Computed values

Q: What does AM05 give for trigonal Pb3HfZr2Se9 in No. 156 (remark: doubtful: it includes the strain energy of another functional's geometry)?
A: The heat of formation is -0.86 eV/atom.

Q: What does PBEsol give for orthorhombic CoNi2RhAl4 in No. 47?
A: The heat of formation is -0.73 eV/atom.

Task: estimate the PBE result for cubic perovskite lead titanate (Pmmm prior to relaxation) (remark: doubtful: it includes the strain energy of another functional's geometry).
Answer: heat of formation -2.24 eV/atom
As measured, PbTiO3 (macedonite, P4mm) has a formation enthalpy of -1198.7 kJ/mol (298.15 K).

Task: estimate the PBE result for HfTaSiGe in Pmmm.
Answer: heat of formation -0.30 eV/atom

Q: What does SevenNet-l3i5 (machine-learned potential) give for rhombohedral ZrNb3C4 in No. 166?
A: The heat of formation is -0.63 eV/atom.

Task: estimate the PET-OMat-S (machine-learned potential) result for orthorhombic TaNbMoP3 in No. 38.
Answer: heat of formation -0.84 eV/atom

Task: estimate the PET-OMat-S (machine-learned potential) result for trigonal Pb2ZnSeTe2 in No. 156.
Answer: heat of formation -0.36 eV/atom

Task: estimate the MACE-MPA-0 (machine-learned potential) result for tetragonal NbTaC2 in No. 123.
Answer: heat of formation -0.59 eV/atom

Task: estimate the SevenNet-0 (machine-learned potential) result for monoclinic Co2PAs2Cl in No. 4.
Answer: heat of formation -0.32 eV/atom

Task: estimate the PBEsol result for monoclinic sodium metathioborate (NaBS2) in No. 14.
Answer: heat of formation -0.72 eV/atom

Q: What does rev-vdW-DF2 give for monoclinic Pb3GeO4 in No. 8?
A: The heat of formation is -1.21 eV/atom.

Q: What does PBEsol give for orthorhombic zinc germanium nitride?
A: The heat of formation is -0.50 eV/atom.

Q: What does LDA give for cubic YPdSn in No. 216?
A: The heat of formation is -0.92 eV/atom.

Q: What does PET-OMat-S (machine-learned potential) give for orthorhombic V2Se5 in No. 65?
A: The heat of formation is -0.27 eV/atom.

Task: estimate the PET-OMat-S (machine-learned potential) result for tetragonal As2S2Te in No. 109.
Answer: heat of formation 0.16 eV/atom

Q: What does PBEsol give for trigonal YScInN3 in No. 164 (ordered, space group P-3m1, 33% unlike pairs)?
A: The heat of formation is -1.24 eV/atom.

Q: What does PW91 give for hexagonal AgGeN in No. 186 (remark: doubtful: it includes the strain energy of another functional's geometry)?
A: The heat of formation is 0.29 eV/atom.

Task: estimate the SCAN result for tetragonal Sr2TiSnO6 in No. 123.
Answer: heat of formation -3.01 eV/atom

Q: What does AM05 give for PdCoGeSi in P4mm (remark: doubtful: it includes the strain energy of another functional's geometry)?
A: The heat of formation is -0.39 eV/atom.

Task: estimate the PET-OMat-S (machine-learned potential) result for hexagonal Ge3Si in No. 186.
Answer: heat of formation 0.02 eV/atom

Q: What does rVV10 give for tetragonal PbSnO2 in No. 99?
A: The heat of formation is -1.35 eV/atom.

Task: estimate the LDA result for rhombohedral Ga4As3Sb in No. 160.
Answer: heat of formation -0.25 eV/atom

Q: What does PBE give for monoclinic HoFe8Pb3 in No. 15?
A: The heat of formation is 0.31 eV/atom.

Q: What does PBE give for trigonal SrZn2Sb2 in No. 164?
A: The heat of formation is -0.48 eV/atom.

Q: What does PBE+D3(BJ) give for trigonal VSnSe4 in No. 164?
A: The heat of formation is -0.45 eV/atom.

Q: What does r2SCAN+rVV10 give for monoclinic Hg4S3Se in No. 12 (remark: doubtful: it includes the strain energy of another functional's geometry)?
A: The heat of formation is -0.12 eV/atom.

Q: What does r2SCAN give for rock-salt niobium carbide (remark: doubtful: it includes the strain energy of another functional's geometry)?
A: The heat of formation is -0.70 eV/atom.
In experiments on NbC (Fm-3m), the formation enthalpy is -33.2 kcal/mol (298 K).

Task: estimate the PBE+U result for NaAgNi2O3 in P212121.
Answer: heat of formation -0.96 eV/atom

Q: What does r2SCAN give for Hf3AlC2 MAX phase in No. 194?
A: The heat of formation is -0.94 eV/atom.

Task: estimate the r2SCAN result for tetragonal La2TiFeO6 in No. 123 (remark: doubtful: it includes the strain energy of another functional's geometry).
Answer: heat of formation -3.13 eV/atom

Task: estimate the optB88-vdW result for tetragonal Ge2Sn in No. 139.
Answer: heat of formation 0.30 eV/atom

Task: estimate the r2SCAN result for SiO2 in P6222.
Answer: heat of formation -3.01 eV/atom
Experimentally, SiO2 (alpha quartz, P3121) has a formation enthalpy of -910.94 kJ/mol.